Computed values

## Si4O5N2 on Si(001), Si dangling bond (backed by three Si, a centre of the Pb family) near the interface, 0.9 Å into the Si from interface 1, total charge 0, reaction: Si• + H2 → Si-H + H
LC-ωPBE results
remark: one path at one site in one model; the released atom ends up bonded, not free; the same calculation in HSE06 missed its lab check
backward barrier: 0.56 eV

## SiOC(CF$_{3}$)(CHC(CF$_{3}$)(O))* dissociation to Si* + hfac* on the (111) facet of iridium, hfac: hexafluoroacetylacetonate
rev-vdW-DF2 results
O–Si distance in the transition state, breaking bond: 2.43 Å
modulus of the imaginary harmonic frequency of the transition structure on a rigid slab: 143 cm^-1
net charge on the adsorbate at the saddle point (Bader partitioning): 0.07 e
zero-point energy correction to the forward activation energy: -0.02 eV

## CMo$_{2}$ (#60), ruthenium at the carbon position
PBEsol on r2SCAN geometries results
remark: not checked against measurements
defect formation energy of dissolved Ru, carbon chemical potential from diamond, Ru from its bulk: 5.39 eV

## amorphous SiO2 surface with 4.1 OH groups per nm² after chemisorption of Mo(CO)6 as Mo(CO)5* with elimination of CO, reaction Mo(CO)5* + H2 → Mo(CO)5(H2) (which leaves the surface), 1.45 nm² cell
r2SCAN+rVV10 results
remark: one patch of a glass that a learned potential made; the slab has a lower form
d$_{TS}$(Mo–H) of the bond formed in the reaction: 2.65 Å
Mo–O separation at the saddle point for the bond that breaks: 3.05 Å
lower bound on the imaginary frequency along the reaction coordinate at the transition state: 181 cm^-1
ZPE correction to the transition-state energy, relative to the separated reactants: 0.07 eV

## molybdenum (100) surface, bare before adsorption, with 10.1 × 10¹⁴ Cl atoms/cm² adsorbed, reaction HCl(g) → Cl(surface) + 1/2 H2(g), lateral cell area of 0.79 nm²
RPBE//r2SCAN+rVV10 results
remark: r2SCAN+rVV10 missed its lab check; r2SCAN+rVV10's magnetism here may be an artefact
average reaction energy from zero to this coverage: -1.38 eV

## gas-phase transition state leading from WCl$_{5}$ and cyclic CH$_{2}$SiH$_{2}$CH$_{2}$SiH$_{2}$ to W(CH$_{2}$SiH$_{2}$CH$_{2}$SiH$_{2}$Cl)Cl$_{4}$, doublet path; second reactant: a molecular model of a carbosilane ring of two Si; surface modeled: a low-k organosilicate
ωB97X-V results
imaginary frequency magnitude: 253 cm^-1
length of the extra chlorine-silicon bond connecting the two reaction partners: 2.55 Å
Cl-Si Mayer bond order (extra bond between the reactants): 0.42
total Hirshfeld charge of the reactant 1 fragment: -0.10 e
fragment spin population of reactant 1: 0.99

## the reaction Ta(NH3)Br5* → Ta(NH3)Br4* + Br* on N-terminated ε-TaN(10-11)
r2SCAN+rVV10//rev-vdW-DF2 results
remark: the same calculation in rev-vdW-DF2 missed its lab check; the saddle is mainly another motion than the bond's breaking; the top lies below the separated reactants or products
activation barrier relative to the adsorbed reactant: -0.02 eV

## melt-quenched amorphous InGaZnO$_{4}$ (quench rate 270 K/ps), Zn atom (bonded to 5 O; 2.32 Å from the defect) at interstitial H (charge -1; as H on metal; nearest metals Ga at 1.6 Å, Zn at 2.3 Å, Zn at 2.5 Å, In at 3.1 Å and Ga at 3.1 Å)
DFT (r2SCAN) results
remark: such values missed their lab check; a learned potential made the glass; usually not the lowest form at this charge; the sign means little, as η is near 1
electric quadrupole interaction constant C_Q(⁶⁷Zn): 23.8 MHz
asymmetry parameter of the nuclear quadrupole interaction: 0.96

## gas-phase dissociative electron attachment e⁻ + Si(allyl)F3 → SiF3 + allyl⁻
ωB97M-V//ωB97X-D3(BJ) results
remark: not checked against measurements
thermochemical threshold at 0 K: 3.19 eV

## zinc-blende GeSi (F-43m), Pt on Ge's site
DD-RSH-CAM results
0–0 transition energy for hole capture starting from charge state -1: 0.66 eV

## 4H-CSi, carbon self-interstitial, 4H polytype, charge -2, C1 symmetry, local vibrational mode: the highest of 2, an asymmetric C-C-Si stretch
DFT (r2SCAN) results
harmonic isotope shift ν(¹³C) − ν(¹²C) for substitution of the defect C atom: -33.8 cm^-1
¹²C→¹³C isotope shift of the harmonic frequency for one C atom 1.47 Å from the defect's C: -13.9 cm^-1

## amorphous SiO2 with one OH group to six Si (modelled as Si36O75H6), reaction Si-O + HF → Si-F + H-O of one molecule with one Si-O bond, at one 1.62 Å bond picked as typical, with the attacked Si bonded to 4 O, and the leaving O to 2 Si at an angle of 142° to the bond
rev-vdW-DF2 on r2SCAN+rVV10 geometries results
remark: barely checked against measurements; the glass is a bond-switching model; probably about 0.2 eV too low, to judge by coupled cluster on molecules
transition-state energy relative to the gas-phase molecule and pristine glass: 0.88 eV
activation energy relative to the molecule's lowest-energy state next to the bond: 1.38 eV